| Formula | System | Method | Remark | Effective correlation energy U_eff at charge state 0 [eV] | Effective correlation energy U_eff at charge state -1 [eV] |
|---|---|---|---|---|---|
| interstitial C near the interface of SiO2 on 4H-SiC(1-100) | 5.1 Å into the amorphous SiO2 from interface 2, bonded to 1 O + 1 Si at charge +2, bonded to 1 O + 2 Si at charge -2 | HISS | one site in one model; includes a wider rearrangement of the stack; its depth differs with its charge; the same calculation in HSE06 missed its lab check | 2.39 | 1.10 |